{"formula": "Si", "sg": "Fd-3m", "case": "in tension along [211], other stresses relaxed", "xc": "r²SCAN", "remark": "on a k-mesh that may miss the band edges", "calculated band gap at 12.5% tensile strain [eV]": 0.00, "calculated band gap at 15% tensile strain [eV]": 0.00, "calculated band gap at 17.5% tensile strain [eV]": 0.00, "calculated band gap at 20% tensile strain [eV]": 0.00, "calculated band gap at 22.5% tensile strain [eV]": 0.00, "calculated band gap at 25% tensile strain [eV]": 0.00}
{"formula": "AlN", "sg": "P63mc", "case": "ordered alloy with Sc on 1 of 6 Al sites, wurtzite structure, neutral Al5ScN6 cell of symmetry P31m, in tension along [0001], other stresses relaxed", "xc": "r²SCAN", "remark": "on a coarse k-mesh that may miss the band edges", "band gap at the r2SCAN peak stress (highest occupied to lowest unoccupied level, zero if the solute adds carriers) [eV]": 3.39}